Calculated properties

Crystal, Symmetry, System, Method, Remark, Result
Ca12NiCu11As12, P-62m, (11-24) surface, r2SCAN, "on the NiCu5As6 side of (11−24), C next to Ca and Ni, H to Ni", barrier to splitting gaseous CH4 in r2SCAN 0.17 eV; barrier to splitting adsorbed CH4 in r2SCAN 0.35 eV; transition-state energy for splitting CH4 in r2SCAN 0.17 eV
Sc6Pd16Al7, Fm-3m, -, r2SCAN, -, energy of formation -0.93 eV per atom
BiNa₃Te₃, P2₁3, -, HSE06, -, calculated band gap 1.86 eV
Ta₃AuBi₁₁LaO₂₈, P1, -, HSE06, -, volume 14.9 Å³ per atom